Computed values

NaLaOsH6 (space group F-43m), Ca substituting for Na, 1 in 8 by PBEsol -> substitution energy -0.38 eV
Y₂Pd₃AgAl₄ (space group C222), In on the Pd site (4-fold site), on 1 of 9 sublattice sites by HSE06 (remark: doubtful: it includes the strain energy of another functional's geometry) -> substitution energy 0.98 eV
ZrPtSi (space group P6₃mc), Cu on the Pt site, on 1 of 12 sublattice sites by HSE06 -> substitution energy 2.10 eV
Mg2C3 (space group C2/m), Si substituting for C (5-fold site), 1 in 36 by LDA (remark: doubtful: it includes the strain energy of another functional's geometry) -> substitution energy 2.23 eV